First-principles data

rVV10 run on Cd₃Sn₂S₂Te₃ (space group C2/m, No. 12), keeping the Sn₂Ge₃S₂Te₃ lattice finished: calculated band gap = 0.00 eV
optPBE-vdW run on ordered PtSe₁.₅Te₀.₅ (space group P3m1, No. 156) finished: lowest optical phonon at the zone centre (negative if imaginary) = 29.05 cm⁻¹
r2SCAN run on HfScP₂ (space group I4₁/amd, No. 141) finished: resistivity from phonons at 300 K (in the basal plane) = 17.69 μΩ cm, resistivity from phonons at 300 K (along c) = 23.28 μΩ cm, electron-phonon coupling constant λ = 0.417, electrons' mean free path at 300 K = 7.321 nm
PBEsol run on MgY4Se7 (space group Cm), +3% uniaxial strain along [010], other dimensions held (remark: without LO-TO splitting) finished: top optical phonon = 241 cm⁻¹
r2SCAN run on MoAl2 (space group Cmmm), on the lattice of TaAl2 finished: lowest optical phonon at the zone centre (negative if imaginary) = 135.9 cm⁻¹
PBEsol run on SnIn₂CaO₆ (space group R3, No. 146), pressure: 9 GPa finished: volume = 12.3 Å³ per atom
PBEsol run on Zn₆CdO₇ (space group R3m, No. 160) finished: lowest optical phonon at the zone centre (negative if imaginary) = 30.20 cm⁻¹
PBEsol run on Tl₂SiCl₆ (space group Fm3̄m, No. 225) finished: lowest optical phonon at the zone centre (negative if imaginary) = 29.69 cm⁻¹, mean electronic relative permittivity = 4.065, long-wavelength refractive index (mean over directions) = 2.016, birefringence (extraordinary less ordinary index) = 0.000
vdW-DF2 run on PbZrHf₂Se₈ (space group P3m1, No. 156) finished: volume = 29.3 Å³ per atom
r2SCAN run on AuAsTe₄ (space group C2/m, No. 12), ε_[100] = +1.5%, uniaxial finished: lowest optical phonon at the zone centre (negative if imaginary) = 14.18 cm⁻¹
r2SCAN run on beta-MoGe2 (space group I4/mmm) (remark: doubtful) finished: resistivity from phonons at 300 K (in the basal plane) = 33.48 μΩ cm, resistivity from phonons at 300 K (along c) = 20.04 μΩ cm, electron-phonon coupling constant λ = 0.113, electrons' mean free path at 300 K = 22.48 nm [expt.: MoGe2 (phase not stated): resistivity = 153 μΩ cm]
MACE-MPA-0 (machine-learned potential) run on CuPd₂Sc₃ (space group P4/mmm, No. 123) (remark: without LO-TO splitting) finished: top optical phonon = 185 cm⁻¹
WC run on VWTa₄ (space group P4/mmm, No. 123) finished: density of states within about 0.2 eV of the Fermi level = 1.230 states/eV per atom
PBEsol+DMFT run on Cu₄FeS₄ (space group I4̄2m, No. 121), under uniaxial strain of +3% in the [001] direction, other dimensions fixed finished: calculated band gap = 0.00 eV
HSE03 run on CoAgSn4 (space group P4/mmm) (remark: without LO-TO splitting) finished: top optical phonon = 177 cm⁻¹
PBEsol run on Al₂MgTe₄ (space group I4̄, No. 82) finished: elastic constant C13 = 24.79 GPa, elastic constant C33 = 42.39 GPa, elastic constant C44 = 23.38 GPa, Poisson's ratio (Hill average) = 0.272, longitudinal speed of sound in a polycrystal = 3.338 km/s, transverse speed of sound in a polycrystal = 1.868 km/s
r2SCAN run on AuPdO₂ (space group C2/m, No. 12) finished: volume = 13.9 Å³ per atom
MACE-MPA-0 (machine-learned potential) run on Ag₄NiCo (space group P4/mmm, No. 123) finished: volume = 15.7 Å³ per atom
PBEsol run on TaZr₃N₄ (space group Pmm2, No. 25) (remark: without LO-TO splitting) finished: top optical phonon = 662 cm⁻¹
PET-MAD-S 1.6 (machine-learned potential) run on Ag₂MgCa₃ (space group P4/mmm, No. 123) (remark: without LO-TO splitting) finished: top optical phonon = 207 cm⁻¹
BLYP run on ordered CaC₂N₂Se₀.₅S₁.₅ (space group P1, No. 1) (remark: doubtful: it includes the strain energy of another functional's geometry) finished: energy of formation = -0.55 eV per atom
HSE06 run on SnAg (space group P4/nmm, No. 129) finished: calculated band gap = 0.00 eV
r2SCAN run on ordered Cd₀.₅Zn₀.₅SiP₂ (space group I4̄, No. 82) finished: lattice constant a = 5.526 Å, lattice constant c = 10.52 Å, density = 3.702 g/cm³, mean distance to the nearest neighbour = 2.306 Å
sX-LDA run on ordered SnS₁.₇₅Se₀.₂₅ (space group R3m, No. 160), pressure: 4.5 GPa finished: calculated smallest direct gap = 1.277 eV
r2SCAN run on CaRh2C2 (space group Fddd) finished: density = 6.590 g/cm³, mean distance to the nearest neighbour = 2.143 Å, lattice constant a = 6.381 Å, lattice constant b = 9.088 Å, lattice constant c = 9.381 Å, mean distance from the Rh site to its 4 nearest neighbours = 2.068 Å
PET-MAD-S 1.6 (machine-learned potential) run on Nb₂HfC₂ (space group Immm, No. 71) (remark: without LO-TO splitting) finished: top optical phonon = 634 cm⁻¹
PBEsol run on BaNaTeF (space group P4/nmm, No. 129) finished: volume = 26.7 Å³ per atom
HISS run on TiZnO₃ (space group Cmc2₁, No. 36) finished: calculated band gap = 4.81 eV [expt.: TiZnO3 (R-3): band gap = 3.1 eV]
PBEsol run on Cs₃Fr₂HBr₄ (space group Cm, No. 8) finished: mean electron mass = 0.60 electron masses
HSE06 run on CaZr2Pt2 (space group I4/mmm) finished: volume = 23.0 Å³ per atom
PBEsol run on K2NaLiZn2S4 (space group C222) finished: shear modulus (Hill average) = 12.83 GPa, Young's modulus (Hill average) = 33.65 GPa, Poisson's ratio (Hill average) = 0.311, longitudinal speed of sound in a polycrystal = 4.040 km/s, transverse speed of sound in a polycrystal = 2.116 km/s
PBEsol run on MgY2SiN4 (space group I-42m) finished: bulk modulus = 122 GPa